{"compound": "H interstitial near the SiO2/Si(001) interface (model 3)", "system": "8.3 Å into the Si from interface 1, bonded to 2 Si at charge +1, bonded to 1 Si at charge -1", "method": "HSE06", "remark": "one site in one model; a metastable level; this method missed its lab check", "transition level above valence band of amorphous SiO2 (0/-1) [eV]": 4.06, "transition level below conduction band of amorphous SiO2 (0/-1) [eV]": 3.41}
{"compound": "biaxially strained (−1.5%) clean Ge(001)-(2×1)", "system": "reaction SiH4(g) → SiH3* + H* (dissociative adsorption) at the two atoms of one dimer (bare Ge and bare Ge), 2.48 nm² cell", "method": "transition-state theory on rev-vdW-DF2//r2SCAN+rVV10", "remark": "r2SCAN+rVV10 missed its lab check on barriers", "log10 of the rate of crossing the barrier in s⁻¹ (from the gas at 1 Torr, per free site, 300 °C)": -0.9, "log10 of the rate of crossing the barrier in s⁻¹ (from the gas at 1 Torr, per free site, 400 °C)": -0.2, "log10 of the rate of crossing the barrier in s⁻¹ (from the gas at 1 Torr, per free site, 500 °C)": 0.3, "log10 of the rate constant of crossing the barrier in s⁻¹ (from the adsorbed state, 300 °C)": 6.5, "log10 of the rate constant of crossing the barrier in s⁻¹ (from the adsorbed state, 400 °C)": 7.4, "log10 of the rate constant of crossing the barrier in s⁻¹ (from the adsorbed state, 500 °C)": 8.0}
{"compound": "amorphous Ta2O5 surface with an OH density of 4.7 nm⁻²", "system": "reaction C5H13O3Si* + H* → C5H14O3Si at a full inhibitor layer of trimethoxy(propyl)silane (bound by Si(nPr)(OMe)3 + H* → SiC5H13O2* + CH4O; 1.6 per nm²), 1.27 nm² cell", "method": "rev-vdW-DF2//r2SCAN+rVV10", "remark": "r2SCAN+rVV10 missed its lab check on layers' densities and losses; a higher saddle may lie on the way; one patch of a glass that a learned potential made; other bonds change too; the slab has a lower form", "activation barrier [eV]": 1.40}
{"compound": "fcc Au Σ9 (221)[1-10] symmetric tilt GB", "method": "RPBE", "remark": "the same calculation in r2SCAN missed its lab check", "grain boundary energy [J/m²]": 0.235}
{"compound": "reaction of TiI4 with SiHCl3 to form Ti(SiCl3)I3 and HI in the gas phase", "method": "r2SCAN-D4//ωB97X-D3(BJ)", "remark": "not checked against measurements", "reaction enthalpy at 298 K [kJ/mol]": 160.3}
{"compound": "gas-phase reaction TiEt(NMe2)3 → Ti(NMe2)3 + Et", "method": "a collision-limit estimate on CCSD(T)//PBE0-D3(BJ)", "remark": "not checked against measurements", "log10 of an upper bound on the high-pressure rate constant in s⁻¹ (200 °C)": -9.7, "log10 of an upper bound on the high-pressure rate constant in s⁻¹ (300 °C)": -4.6, "log10 of an upper bound on the high-pressure rate constant in s⁻¹ (400 °C)": -1.1}
{"compound": "Rh2Si", "space_group": "Pnma", "system": "interstitial Cl", "method": "r2SCAN", "remark": "not checked against measurements; a host atom left its site as it relaxed", "formation energy relative to that of Cl's most stable site (extreme Rh-rich limit, where a native defect costs no energy) [eV]": 4.05, "formation energy relative to that of Cl's most stable site (extreme Si-rich limit, where a native defect costs no energy) [eV]": 3.13, "formation energy relative to that of Cl's most stable site (chemical potentials midway between their two extremes) [eV]": 2.65}
{"compound": "one gold atom on an unsupported, defect-free monolayer of 1T-TiS2", "method": "r2SCAN+rVV10", "remark": "this method missed its lab check", "binding energy (at its deepest site, against the free atom, positive if bound) [eV]": 1.85, "energy relative to the free atom (at the transition state for passing through) [eV]": 0.18, "energy relative to bulk Au (at its deepest site) [eV]": 1.96, "energy relative to bulk Au (at the transition state for passing through) [eV]": 3.99}
{"compound": "gaseous BMeEt⁺", "system": "singlet, cation of: ethyl(methyl)boron", "method": "ωB97X-D3(BJ)", "B-C distance (center to ligand) [Å]": 1.482, "C-B-C angle [degrees]": 179}
{"compound": "antipolar o-Hf0.75Zr0.25O2 (Pbca) with uncompensated V_O on 4.69% of O sites", "system": "stress-free, one quasi-random Hf24Zr8O61 cell", "method": "r2SCAN+rVV10", "volume per cation site [Å³]": 32.89}
{"compound": "reaction RuCl2(OH)(g) + e⁻ → RuCl2⁻(g) + OH(g)", "method": "B2GP-PLYP-D3(BJ)//ωB97X-D3(BJ)", "remark": "not checked against measurements; a ground state's spin is unsure", "thermochemical threshold energy at 0 K [eV]": -0.20}
{"compound": "solid Zr(C5H4SiMe3)(C7H7) (C5H4SiMe3 has SMILES C[Si](C)(C)c1cc[cH-]c1, C7H7 has SMILES C1=CC=C[CH-]C=C1)", "system": "molecular crystal, space group P21/c, 4 formula units per primitive cell", "method": "r2SCAN-D4//rev-vdW-DF2", "remark": "the same calculation in rev-vdW-DF2 missed its lab check on differences between like compounds", "static sublimation energy (no vibrations) [kJ/mol]": 104.1, "sublimation enthalpy at 298 K [kJ/mol]": 98.5, "D4 dispersion part of the static sublimation energy [kJ/mol]": 65.8}
{"compound": "NiAl", "space_group": "Pm-3m", "system": "carbon atoms inserted at random interstitial positions, 6.1 per 100 lattice sites, begun on the site that a learned potential chose", "method": "LDA on PBEsol geometries", "remark": "the interstitials may not be on their most stable site; many interstitials left their starting site", "density of states at the Fermi level [states/(eV atom)]": 0.36}
{"compound": "Ti_Zr in a stack of (010)-oriented m-ZrO2 between (001)-oriented TiN electrodes with an O excess of 5.5 nm⁻²", "system": "10.7 Å from the electrode's outer plane at interface 1, in the monoclinic ZrO2, at a site bonded to 7 O, 9.2×10¹³ per cm²", "method": "HSE06", "remark": "one site in one model; a hybrid's energy for a metal is a doubtful reference; not checked against measurements", "formation energy at the electrode's Fermi level (against hcp Ti and hcp Zr) [eV]": 1.72}
{"compound": "a free-standing (011) film of 8 cation layers cut from polar orthorhombic (Pca21) HfO2", "system": "polar axis c, with 1 × (O²⁻ added on the positive face and O²⁻ taken off on the negative face) per 37 Å² cell", "method": "r2SCAN+rVV10", "remark": "not checked against measurements; includes the effect of the field from its faces' net charge; it may have no barrier to the lower form; only metastable", "excess energy per surface area (mean of both faces, relative to the crystal) [J/m²]": 2.157, "energy relative to the bulk monoclinic (P21/c) phase [meV per cation]": 669.8, "energy above the lowest structure found for this film [meV per cation]": 55}
{"compound": "Zn-Ta co-doped wurtzite AlN with 8.33% Zn and 4.17% Ta on the cation sites", "system": "stress-free, one quasi-random Al42Zn4Ta2N48 cell, lowest unconstrained path found for polarization reversal in 48 formula units", "method": "r2SCAN+rVV10", "volume per cation site (at the transition state) [Å³]": 21.69, "c/a ratio (at the transition state)": 1.618, "calculated band gap (at the transition state) [eV]": 2.91}